DFT results

Q: What does r2SCAN+rVV10 give for an F atom (bonded to Al of the surface) of reacted CF2 (split into C (on Al and N) and 2 × F (on Al)) on partially F-terminated AlN(0001) (three F to every four top Al atoms) (surface coverage 1.00 nm⁻²) (remark: the slab has an unscreened polarization field; other products may be lower)?
A: The r(F_ads–Al_surf) is 1.69 Å and the height along the surface normal, measured from the adsorbate-free slab's topmost heavy atom is -0.1 Å.

Task: estimate the HSE06 at r2SCAN's lattice result for F at the O position (F<sub>O</sub>) in α-aluminum oxide (R-3c, #167) (defect charge -1, C1 point symmetry).
Answer: shortest F–Al bond length at the defect 1.736 Å